Computed values

Compound & Space group & Functional & Result \\
\hline
Ni2Rh4GaAl & P4/mmm & DFT-r2SCAN & electrons per atom (filled shells, Ni 3d) 8.6; band centre from the Fermi level (filled shells, Ni 3d) -2.44 eV; electrons per atom (filled shells, Rh 4d) 8.4; band centre from the Fermi level (filled shells, Rh 4d) -2.96 eV; electrons per atom (filled shells, Ga 4s) 1.2; band centre from the Fermi level (filled shells, Ga 4s) -7.47 eV \\
Sr2Ga2SiO7 & P2_1 & DFT-r2SCAN & electrons per atom (filled shells, O 2p) 5.1; band centre from the valence band top (filled shells, O 2p) -2.04 eV \\
Tl2UPuS4 & P2/m & r2SCAN+rVV10 & electrons per atom (filled shells, Pu 6d) 2.0; electrons per atom (filled shells, Pu 5f) 5.4; band centre from the Fermi level (filled shells, Pu 5f) -1.14 eV; electrons per atom (filled shells, S 3p) 4.5; band centre from the Fermi level (filled shells, S 3p) -3.86 eV \\
Ni5(Se2O5)2(HSeO3)2Cl4 & C2/c & r2SCAN+U & electrons per atom (filled shells, Ni 3d) 8.2; band centre from the valence band top (filled shells, Ni 3d) -2.78 eV; electrons per atom (filled shells, H 1s) 0.3; band centre from the valence band top (filled shells, H 1s) -7.08 eV; electrons per atom (filled shells, Se 4p) 2.1; band centre from the valence band top (filled shells, Se 4p) -5.37 eV \\
sodium indium double tungstate & P2/c & DFT-r2SCAN & electrons per atom (filled shells, In 5s) 0.5; band centre from the valence band top (filled shells, In 5s) -5.04 eV; electrons per atom (filled shells, In 5p) 0.7; band centre from the valence band top (filled shells, In 5p) -3.50 eV; electrons per atom (filled shells, W 5d) 3.0; band centre from the valence band top (filled shells, W 5d) -3.82 eV \\
TiCo4Al5 & P4/mmm & DFT-r2SCAN & electrons per atom (filled shells, Ti 3d) 3.0; band centre from the Fermi level (filled shells, Ti 3d) -1.32 eV; electrons per atom (filled shells, Co 3d) 8.1; band centre from the Fermi level (filled shells, Co 3d) -1.92 eV; electrons per atom (filled shells, Al 3p) 2.3; band centre from the Fermi level (filled shells, Al 3p) -4.06 eV \\
NaAc2NbO6 & P2_1/c & DFT-r2SCAN & electrons per atom (filled shells, Ac 6d) 1.1; band centre from the valence band top (filled shells, Ac 6d) -2.17 eV; electrons per atom (filled shells, Ac 5f) 0.4; band centre from the valence band top (filled shells, Ac 5f) -1.56 eV; electrons per atom (filled shells, Nb 4d) 2.5; band centre from the valence band top (filled shells, Nb 4d) -3.12 eV \\
Pd2ZrTe3 & P2_1/m & r2SCAN+rVV10 & electrons per atom (filled shells, Te 5p) 4.2; band centre from the Fermi level (filled shells, Te 5p) -2.84 eV \\
TcTeS & F-43m & DFT-r2SCAN & electrons per atom (filled shells, S 3p) 4.2; band centre from the Fermi level (filled shells, S 3p) -5.32 eV \\
AgAu10Ga2 & Fmmm & DFT-r2SCAN & electrons per atom (filled shells, Ag 4d) 9.9; band centre from the Fermi level (filled shells, Ag 4d) -4.08 eV; electrons per atom (filled shells, Au 5d) 9.7; band centre from the Fermi level (filled shells, Au 5d) -4.48 eV; electrons per atom (filled shells, Ga 4s) 1.2; band centre from the Fermi level (filled shells, Ga 4s) -7.80 eV \\
Ba2FeWO6 & R-3m & r2SCAN+U & electrons per atom (filled shells, Ba 5p) 5.9; band centre from the valence band top (filled shells, Ba 5p) -12.20 eV; electrons per atom (filled shells, Fe 3d) 6.1; band centre from the valence band top (filled shells, Fe 3d) -3.93 eV; electrons per atom (filled shells, W 5d) 3.0; band centre from the valence band top (filled shells, W 5d) -5.63 eV \\
Hf3Zn2Ga2 & Immm & DFT-r2SCAN & electrons per atom (filled shells, Hf 5d) 3.3; band centre from the Fermi level (filled shells, Hf 5d) -1.93 eV; electrons per atom (filled shells, Zn 3d) 9.9; band centre from the Fermi level (filled shells, Zn 3d) -7.57 eV; electrons per atom (filled shells, Ga 4s) 1.2; band centre from the Fermi level (filled shells, Ga 4s) -7.09 eV \\
Zr3N & Cmme & DFT-r2SCAN & electrons per atom (filled shells, Zr 4d) 2.9; band centre from the Fermi level (filled shells, Zr 4d) -1.80 eV; electrons per atom (filled shells, N 2p) 4.1; band centre from the Fermi level (filled shells, N 2p) -4.98 eV \\
C3H18N3Na3O9S3 & R-3 & r2SCAN+rVV10 & electrons per atom (filled shells, C 2p) 2.0; band centre from the valence band top (filled shells, C 2p) -5.74 eV; electrons per atom (filled shells, O 2p) 5.0; band centre from the valence band top (filled shells, O 2p) -4.19 eV; electrons per atom (filled shells, N 2p) 3.6; band centre from the valence band top (filled shells, N 2p) -4.13 eV \\
Nb14WGa & P4/mmm & DFT-r2SCAN & electrons per atom (filled shells, Ga 4p) 2.3; band centre from the Fermi level (filled shells, Ga 4p) -2.70 eV \\
SrSbTeO6 & P-31c & DFT-r2SCAN & electrons per atom (filled shells, Sb 5s) 0.7; band centre from the valence band top (filled shells, Sb 5s) -10.05 eV; electrons per atom (filled shells, Sb 5p) 1.0; band centre from the valence band top (filled shells, Sb 5p) -6.81 eV; electrons per atom (filled shells, Te 5s) 1.3; band centre from the valence band top (filled shells, Te 5s) -10.11 eV \\